First-principles data

We ran r²SCAN ΔSCF on a Zn atom (neighbours O at 1.93, 2.01 and 2.11 Å; H at 1.78 Å; nearest metal Ga at 2.79 Å; 1.66 Å from the defect) at an O vacancy holding one H (charge -1; as H on metal; the missing O was bonded to 2 In, 1 Ga and 1 Zn; nearest metals Zn at 1.7 Å, Ga at 1.7 Å, In at 2.0 Å, In at 2.3 Å and Zn at 3.2 Å) in amorphous InGaZnO<sub>4</sub> cooled from the melt at 3 K/ps (remark: not checked against measurements; a learned potential made the glass; it may ionize in a larger cell; metals trap two of the electrons, and in HSE06 such forms are almost never as stable as charge +1; without the cell's charged background, about 0.2 eV higher per unit of positive charge) and found that its core-electron binding energy shift ΔCEBE of Zn 2p from the Zn mean in the defect-free film is 0.10 eV.